formula & case & method & remark & diffusion activation energy of the defect (charge state +1, 100–400 °C) [eV] & log10 of the diffusion pre-exponential factor D0 in cm²/s, charge state +1, 100 to 400 °C \\
\hline
H interstitial in low-density amorphous InGaZnO4 (4.75 g/cm³) & 168-atom sample no. 8 & HSE06 + transition-state theory with r2SCAN prefactors & a learned potential made the glass; the activation energy is too high, to judge by measurements & 1.80 & -2.1 \\